DFT results

[hybrid DFT (HSE06)] Al2 Ni3 Pd1 Zr2 [P3m1], neutral vacant Zr site (next to 6 Al, 7 Ni and 1 Pd), 32-atom host supercell: density of states within about 0.4 eV of the Fermi level = 0.464 states/eV per atom
[r2SCAN+SOC] Ga1 Pt1 Si1 [F-43m], neutral vacant Si site, 48-atom host supercell (remark: doubtful): density of states within about 0.4 eV of the Fermi level = 0.358 states/eV per atom
[r2SCAN+rVV10] B1 Co6 Ge2 [P-62m]: density of states within about 0.4 eV of the Fermi level = 0.811 states/eV per atom, spin polarisation near the Fermi level = -71.32 %, largest spin moment on one atom = 1.351 μB
[DFT (LDA)] Si1 Sn3 Zr5 [P63/mcm], neutral vacant Sn site, 36-atom host supercell: density of states within about 0.4 eV of the Fermi level = 0.690 states/eV per atom
[r2SCAN+SOC] Os2 Si2 Y1 [I4/mmm], neutral Os on the Si site, 25-atom host supercell: density of states within about 0.4 eV of the Fermi level = 0.532 states/eV per atom
[DFT (r2SCAN)] Ir1 Mo1 O6 Ru1 [P3m1], neutral vacant Ru site, 36-atom host supercell: density of states within about 0.4 eV of the Fermi level = 0.257 states/eV per atom, spin polarisation near the Fermi level = 33.89 %, net spin moment of the cell = 6.537 μB, largest spin moment on one atom = 1.299 μB
[OFR2] Pt5 Zn3 [Cmmm]: density of states within about 0.4 eV of the Fermi level = 0.509 states/eV per atom
[hybrid DFT (HSE06)] Al3 Ti1 [I4/mmm], Au-for-Al substitution (site 5 of 5), doped with 4.17% gold: density of states within about 0.4 eV of the Fermi level = 0.327 states/eV per atom
[WC] Au5 Ta1 [Amm2]: density of states within about 0.4 eV of the Fermi level = 0.505 states/eV per atom
[r2SCAN+D3(BJ)-ATM+SOC] Al1 Ba1 Ca1 Pt1 [R3m]: density of states within about 0.4 eV of the Fermi level = 0.850 states/eV per atom
[SOGGA] ordered Hf0.5Zr0.5Ir2Zn [P4/mmm] (remark: doubtful): density of states within about 0.4 eV of the Fermi level = 0.203 states/eV per atom
[DFT (LDA)] As1 Mn1 Pd1 Pt4 [P4/mmm]: density of states within about 0.4 eV of the Fermi level = 0.451 states/eV per atom, spin polarisation near the Fermi level = 39.59 %, largest spin moment on one atom = 3.774 μB